Simulation summary

We ran PBE+D3 on SSe2TeZn4 (P3m1, #156) (periodic 2/2 multilayer) and found that its average electron effective mass is 0.11 mₑ.
When KNaNbO6Ta (R3, #146) (periodic 1/1 multilayer) is calculated with RPBE, the average electron effective mass is 0.61 mₑ.
We ran DFT (r2SCAN) on ordered Mg0.5Zn0.5Se (Pmc21, #26) (periodic 1/1 multilayer) and found that its average electron effective mass is 0.18 mₑ.
When marcasite-type OsP2 (Pnnm) is calculated with DFT (r2SCAN), the average electron effective mass is 0.71 mₑ.
When the Cs-Li-Ag-Bi compound Cs4LiAgBi2 (C2/m, #12) (periodic 1/1 multilayer) is calculated with DFT-PBE, the average electron effective mass is 0.18 mₑ.
We ran MS2 on barium strontium hafnium oxide (BaSrHf2O6) (Fm-3m, #225) and found that its average electron effective mass is 0.47 mₑ.
When tin titanium selenide (SnTiSe4) (I-4, #82) is calculated with r2SCAN+rVV10, the average electron effective mass is 0.63 mₑ.
When BaBrCuO2Sr (R3m, #160) (periodic 1/1 multilayer) is calculated with DFT (LDA) (remark: doubtful), the average electron effective mass is 0.98 mₑ.
When Cd2S2TeZn (Imm2, #44) is calculated with DFT-PBEsol, the average electron effective mass is 0.08 mₑ.
We ran PBE+U on MnFeS2O8 (Amm2) (2 + 2 superlattice) and found that its average electron effective mass is 8.12 mₑ.
We ran PBE+D3 on Al2BrP (Pmn21, #31) and found that its average electron effective mass is 0.97 mₑ.
When ordered AlSb0.5As0.5 (P-4m2, #115) (periodic 1/1 multilayer) is calculated with DFT (LDA), the average electron effective mass is 0.16 mₑ.
We ran DFT (LDA) on ScInB2O6 (R32) (2 + 2 superlattice) and found that its average electron effective mass is 0.65 mₑ.
When SSeW (P-6m2, #187) (periodic 2/2 multilayer) is calculated with GLLB-SC, the average electron effective mass is 0.43 mₑ.
We ran PBE+D3(BJ) on tungsten sulfide (WS2) (P63/mmc, #194) and found that its average electron effective mass is 0.50 mₑ.
We ran LAK on cesium lutetium selenide (CsLuSe2) (R-3m, #166) and found that its average electron effective mass is 0.45 mₑ.
When Al2AsGaInP2Sb (Pm, #6) (periodic 2/2 multilayer) is calculated with DFT-PBEsol (remark: doubtful: the gap is so narrow that the bands may be inverted), the average electron effective mass is 0.13 mₑ.
We ran DFT (LDA) on K2PtSe2 (Immm) and found that its average electron effective mass is 0.48 mₑ.
When rubidium niobium oxide (RbNbO3) (P4mm, #99) is calculated with DFT-PBE (remark: doubtful), the average electron effective mass is 0.50 mₑ.
We ran vdW-DF-cx on HfS6Se2Sn2Zr (P3m1, #156) (periodic 1/1 multilayer) and found that its average electron effective mass is 0.56 mₑ.
We ran DFT-PBEsol on potassium lithium tantalum oxide (KLiTa2O6) (R3, #146) (remark: doubtful: the result may have an error that comes from the set-up or the analysis) and found that its average electron effective mass is 0.72 mₑ.
When GaInSSe (P21, #4) (periodic 2/2 multilayer) is calculated with DFT-PBE (remark: doubtful: the k-points may have missed a band edge, or a crossing of bands), the average electron effective mass is 0.27 mₑ.
We ran DFT-PBEsol on cesium rubidium selenide (CsRbSe) (P4/nmm, #129) (periodic 1/1 multilayer) and found that its average electron effective mass is 0.32 mₑ.
When Cd3ZnTeSSe2 (Pm) (2 + 2 superlattice) is calculated with DFT-PBEsol (remark: doubtful: the cells may differ in a second way, such as a distortion that only some of them made, so their differences needn't come from the stated change), the average electron effective mass is 0.07 mₑ.